Calculated properties

Crystal	Symmetry	Case	Method	Result
monoclinic ordered Sn0.25Ge0.375Si0.375	Pm	+1.2% biaxial strain parallel to (001)	r2SCAN	ΔE vs. the undeformed cell 3.333 meV per atom; avg. in-plane stress (+ = tension) 1.842 GPa
rhombohedral Cd3SSe2	R3	+1% biaxial strain parallel to (0001)	r2SCAN	calculated Eg (direct) 1.199 eV